DFT results

a-InGaO (In:Ga = 1:2), O atom (neighbours Ga at 1.88 Å (which has 5 O), In at 2.16 Å (5 O), In at 2.20 Å (5 O), Ga at 2.20 Å (5 O); 1.39 Å from the defect) at an O vacancy (charge 0; the missing O was bonded to 2 In and 2 Ga; nearest metals In at 1.8 Å, Ga at 2.1 Å, Ga at 2.1 Å, In at 2.6 Å and Ga at 3.3 Å) by HSE06 on r2SCAN geometries (remark: such values missed their lab check; a learned potential made the glass; the sign means little, as η is near 1) → ¹⁷O quadrupole coupling C_Q (eQV_zz/h) -1.84 MHz, asymmetry ηQ of the quadrupole coupling tensor 0.95
a-InGaZnO (In:Ga:Zn = 1:4:1), O atom (bonded to 1 In and 2 Ga; 2.71 Å from the defect) at an O vacancy holding one H (charge +1; as H on metal; the missing O was bonded to 1 In and 2 Ga; nearest metals Ga at 2.0 Å, In at 2.1 Å, Ga at 2.2 Å, Ga at 3.1 Å and In at 3.6 Å) by r2SCAN (remark: such values missed their lab check; a learned potential made the glass) → ¹⁷O quadrupole coupling C_Q (eQV_zz/h) 5.19 MHz, asymmetry ηQ of the quadrupole coupling tensor 0.53
a-InZnO (In:Zn = 2:1), O atom (bonded to 3 In and 1 Zn; 2.92 Å from the defect) at an O vacancy (charge +2; the missing O was bonded to 4 In; nearest metals In at 2.3 Å, In at 2.4 Å, In at 2.5 Å, In at 2.8 Å and Zn at 3.4 Å) by LAK on r2SCAN geometries (remark: such values missed their lab check; a learned potential made the glass; the sign means little, as η is near 1) → ¹⁷O quadrupole coupling C_Q (eQV_zz/h) 2.89 MHz
a-GaZnO (Ga:Zn = 1:5), O atom (bonded to 1 Ga and 3 Zn at 1.85 to 2.09 Å), defect-free quenched configuration #5 by LAK on r2SCAN geometries (remark: such values missed their lab check; a learned potential made the glass; the sign means little, as η is near 1) → ¹⁷O quadrupole coupling C_Q (eQV_zz/h) 2.66 MHz
amorphous-phase InGaZnO4, O atom (bonded to 3 Ga; 3.34 Å from the defect) at interstitial H (charge -1; as a hydroxyl; nearest metals Ga at 2.6 Å, Ga at 2.7 Å, In at 2.9 Å, Ga at 3.0 Å and Ga at 3.4 Å) by r2SCAN (remark: such values missed their lab check; a learned potential made the glass; metals trap two of the electrons, and in HSE06 such forms are almost never as stable as charge +1; includes a lasting rearrangement of the glass) → ¹⁷O quadrupole coupling C_Q (eQV_zz/h) 5.46 MHz, asymmetry ηQ of the quadrupole coupling tensor 0.27
a-InGaO (In:Ga = 1:5), O atom (neighbours Ga at 1.82 Å (which has 4 O), Ga at 1.97 Å (4 O), In at 2.10 Å (5 O); 2.28 Å from the defect) at an O vacancy (charge +2; the missing O was bonded to 1 In and 2 Ga; nearest metals Ga at 2.2 Å, In at 2.3 Å, Ga at 2.7 Å, Ga at 2.9 Å and Ga at 3.3 Å) by HSE06 on r2SCAN geometries (remark: such values missed their lab check; a learned potential made the glass) → ¹⁷O quadrupole coupling C_Q (eQV_zz/h) 7.26 MHz, asymmetry ηQ of the quadrupole coupling tensor 0.19
a-GaZnO (Ga:Zn = 2:1), O atom (bonded to 3 Ga; to 3 Ga and 1 Zn without the defect; 3.49 Å from the defect) at an O vacancy (charge 0; the missing O was bonded to 3 Ga; nearest metals Ga at 1.6 Å, Ga at 1.7 Å, Zn at 3.4 Å, Zn at 3.4 Å and Ga at 3.5 Å) by HSE06 on r2SCAN geometries (remark: such values missed their lab check; a learned potential made the glass; includes a lasting rearrangement of the glass) → ¹⁷O quadrupole coupling C_Q (eQV_zz/h) 4.92 MHz
a-InGaO (In:Ga = 2:1), O atom (bonded to 3 In and 1 Ga at 1.87 to 2.43 Å), defect-free quenched configuration #3 by r2SCAN with semicore states (remark: such values missed their lab check; a learned potential made the glass) → ¹⁷O quadrupole coupling C_Q (eQV_zz/h) 3.51 MHz
a-InGaZnO (In:Ga:Zn = 2:3:1), O atom (bonded to 3 In; 3.91 Å from the defect) at an O vacancy with one H 2.9 Å away (charge -1; as H on metal; the missing O was bonded to 2 In and 2 Ga; the metals nearest to the vacant site are Zn at 0.9 Å, In at 2.2 Å, In at 2.4 Å, Ga at 2.6 Å and Zn at 3.4 Å) by LAK on r2SCAN geometries (remark: such values missed their lab check; a learned potential made the glass; metals trap two of the electrons, and in HSE06 such forms are almost never as stable as charge +1) → ¹⁷O quadrupole coupling C_Q (eQV_zz/h) 4.24 MHz
amorphous In-Ga-Zn oxide (In:Ga:Zn = 3:2:1), O atom (bonded to 2 In, 1 Ga and 1 Zn; 2.72 Å from the defect) at an O vacancy (charge 0; the missing O was bonded to 3 In and 1 Zn; nearest metals In at 1.9 Å, Zn at 1.9 Å, In at 2.1 Å, In at 3.2 Å and Zn at 3.5 Å) by HSE06 on r2SCAN geometries (remark: such values missed their lab check; a learned potential made the glass; it may ionize in a larger cell) → ¹⁷O quadrupole coupling C_Q (eQV_zz/h) 3.95 MHz
amorphous-phase Ga2O3, O atom (bonded to 3 Ga at 1.84 to 1.97 Å) (the higher in coupling of 2 such), defect-free quenched configuration #7 by LAK on r2SCAN geometries (remark: such values missed their lab check; a learned potential made the glass) → ¹⁷O quadrupole coupling C_Q (eQV_zz/h) 5.38 MHz
a-GaZnO (Ga:Zn = 5:1), O atom (bonded to 3 Ga; 3.27 Å from the defect) at an O vacancy holding one H (charge -1; as H on metal; the missing O was bonded to 3 Ga; nearest metals Ga at 1.9 Å, Ga at 2.0 Å, Ga at 2.5 Å, Ga at 2.9 Å and Zn at 3.0 Å) by HSE06 on r2SCAN geometries (remark: such values missed their lab check; a learned potential made the glass; metals trap two of the electrons; includes a lasting rearrangement of the glass; the sign means little, as η is near 1) → ¹⁷O quadrupole coupling C_Q (eQV_zz/h) 3.92 MHz
a-InGaZnO (In:Ga:Zn = 1:2:1), O atom (bonded to 3 In and 1 Ga; 3.86 Å from the defect) at interstitial H (charge +1; as a hydroxyl; nearest metals Zn at 2.4 Å, Ga at 2.5 Å, In at 2.7 Å, Zn at 2.8 Å and Zn at 2.9 Å) by HSE06 on r2SCAN geometries (remark: such values missed their lab check; a learned potential made the glass) → ¹⁷O quadrupole coupling C_Q (eQV_zz/h) 2.78 MHz
a-InGaZnO (In:Ga:Zn = 3:1:1), O atom (bonded to 2 In and 2 Zn; to 2 In and 1 Zn without the defect; 2.55 Å from the defect) at an O vacancy with one H 3.9 Å away (charge +1; as H on metal; the missing O was bonded to 1 In and 3 Zn; the metals nearest to the vacant site are Zn at 2.0 Å, Zn at 2.1 Å, Zn at 2.4 Å, In at 2.5 Å and In at 3.0 Å) by r2SCAN (remark: such values missed their lab check; a learned potential made the glass; the sign means little, as η is near 1) → ¹⁷O quadrupole coupling C_Q (eQV_zz/h) 4.02 MHz, asymmetry ηQ of the quadrupole coupling tensor 0.91
a-GaZnO (Ga:Zn = 1:1), O atom (bonded to 1 Ga and 3 Zn at 1.85 to 2.16 Å), defect-free quenched configuration #8 by r2SCAN with semicore states (remark: such values missed their lab check; a learned potential made the glass) → ¹⁷O quadrupole coupling C_Q (eQV_zz/h) 2.77 MHz
a-GaZnO (Ga:Zn = 1:2), O atom (bonded to 1 Ga and 3 Zn at 1.88 to 2.17 Å), defect-free quenched configuration #5 by LAK on r2SCAN geometries (remark: such values missed their lab check; a learned potential made the glass) → ¹⁷O quadrupole coupling C_Q (eQV_zz/h) 1.75 MHz
a-InZnO (In:Zn = 5:1), O atom (bonded to 4 In; 2.74 Å from the defect) at interstitial H (charge +1; as a hydroxyl; nearest metals Zn at 2.5 Å, Zn at 2.5 Å, In at 2.7 Å, In at 2.7 Å and In at 2.8 Å) by HSE06 on r2SCAN geometries (remark: such values missed their lab check; a learned potential made the glass) → ¹⁷O quadrupole coupling C_Q (eQV_zz/h) -1.28 MHz
a-InGaO (In:Ga = 3:1), O atom (bonded to 3 In and 1 Ga at 1.94 to 2.26 Å), defect-free quenched configuration #8 by r2SCAN with semicore states (remark: such values missed their lab check; a learned potential made the glass) → ¹⁷O quadrupole coupling C_Q (eQV_zz/h) 1.88 MHz
a-InZnO (In:Zn = 1:5), O atom (bonded to 2 In and 2 Zn; 3.01 Å from the defect) at an O vacancy holding one H (charge -1; as H on metal; the missing O was bonded to 2 In and 2 Zn; nearest metals Zn at 1.8 Å, In at 2.3 Å, In at 2.4 Å, Zn at 2.7 Å and Zn at 3.6 Å) by LAK on r2SCAN geometries (remark: such values missed their lab check; a learned potential made the glass; it may ionize in a larger cell; metals trap two of the electrons, and in HSE06 such forms are almost never as stable as charge +1; the sign means little, as η is near 1) → ¹⁷O quadrupole coupling C_Q (eQV_zz/h) 2.10 MHz
amorphous In-Ga-Zn oxide (In:Ga:Zn = 5:1:3), O atom (bonded to 4 In; 3.04 Å from the defect) at interstitial H (charge -1; as H on metal; nearest metals In at 2.0 Å, In at 2.0 Å, Zn at 2.6 Å, Zn at 3.0 Å and Ga at 3.2 Å) by HSE06 on r2SCAN geometries (remark: such values missed their lab check; a learned potential made the glass; usually not the lowest form at this charge) → ¹⁷O quadrupole coupling C_Q (eQV_zz/h) -2.52 MHz